Computed values

free-standing (1̄01) slab of monoclinic (P21/c) Hf₀.₅Zr₀.₅O₂ with 8 cation layers, Hf and Zr in alternate planes, with 5 H2O taken up on each face per 35 Å² cell; r2SCAN+rVV10 (remark: not checked against measurements); bond length averaged over cation layer 1 as counted from each of the two surfaces 2.141 Å; bond length averaged over cation layer 2 as counted from each of the two surfaces 2.138 Å; bond length averaged over cation layer 3 as counted from each of the two surfaces 2.135 Å; bond length averaged over cation layer 4 as counted from each of the two surfaces 2.134 Å
free-standing (1̄11) slab of monoclinic (P21/c) ZrO₂ with 8 cation layers, bare; r2SCAN+rVV10 (remark: not checked against measurements); bond length averaged over cation layer 1 as counted from each of the two surfaces 2.123 Å; bond length averaged over cation layer 2 as counted from each of the two surfaces 2.143 Å; bond length averaged over cation layer 3 as counted from each of the two surfaces 2.143 Å; bond length averaged over cation layer 4 as counted from each of the two surfaces 2.143 Å
freestanding (100)-oriented tetragonal HfO₂ (P42/nmc) thin film with a thickness of 8 cation layers, indexed on a 3.6 × 3.6 × 5.2 Å cell, with 1 × (O replaced by 2 Cl) on each face per 37 Å² cell; r2SCAN+rVV10 (remark: not checked against measurements; it may have no barrier to the lower form; only metastable); bond length averaged over cation layer 1 as counted from each of the two surfaces 2.161 Å; bond length averaged over cation layer 2 as counted from each of the two surfaces 2.133 Å; bond length averaged over cation layer 3 as counted from each of the two surfaces 2.157 Å; bond length averaged over cation layer 4 as counted from each of the two surfaces 2.149 Å